Calculated properties

When juangodoyite Na₂Cu(CO₃)₂ [P2₁/c, #14] is calculated with r2SCAN+U, the magnetic polarization J is 0.092 T.

When orthorhombic Sc₅HfIn₆ [Immm, #71] is calculated with r²SCAN, the G-modulus is 47.4 GPa, the Young's modulus is 118 GPa, the Poisson's ratio ν is 0.24, the D_calc is 6.84 g/cm^3, the bulk modulus B is 76.9 GPa and the universal anisotropy index (5G_V/G_R + K_V/K_R − 6) is 0.41.

When orthorhombic Ba₉La₃Mg₅Nb₇O₃₆ [Pmm2, #25] is calculated with r²SCAN, the mean atoms-in-molecules (AIM) basin volume for Ba is 21.3 Å³, the mean atoms-in-molecules (AIM) basin volume for La is 19.2 Å³, the mean atoms-in-molecules (AIM) basin volume for Mg is 4.6 Å³, the mean atoms-in-molecules (AIM) basin volume for Nb is 8.8 Å³ and the mean atoms-in-molecules (AIM) basin volume for O is 13.2 Å³.

When monoclinic Ba₃BiSb [P2₁/c, #14] is calculated with r2SCAN+rVV10 shifted to the HSE06 gap, the static refractive index n(0) is 3.12, the electronic part of the relative permittivity (ε_el) is 9.75, the refractive index at 589 nm is 3.32, the long-wavelength birefringence is 0.085, the birefringence Δn at 589 nm is 0.343 and the absorption threshold for vertical transitions at α = 1 μm⁻¹ is 1.14 eV.

When triclinic C₂₈H₂₄N₂O₄S₄ [P1̄, #2] is calculated with r2SCAN + spin-orbit coupling, the spin splitting ΔE_VB is 0.00 meV, the valence-band spin-splitting strength α_v is 0.00 eV Å, the magnitude of the conduction-band spin splitting is 0.00 meV and the CB spin-splitting coefficient α is 0.00 eV Å.

We ran r²SCAN on orthorhombic TiNbNi [Fddd, #70] and found that its DOS at the Fermi level is 0.91 per eV per atom.

We ran r²SCAN on K3Bi2(PO4)3 [C2/c] and found that its band gap pressure coefficient is 55.0 meV/GPa, its calculated ∂E_g/∂(ln V) is -2.90 eV, its calculated direct band gap deformation potential ∂E_g,dir/∂ln V is -2.99 eV and its bulk modulus B is 52.8 GPa.

We ran r²SCAN on tetragonal Ba₅Pd₂Sn [I4/mcm, #140] and found that its bulk modulus K is 25 GPa.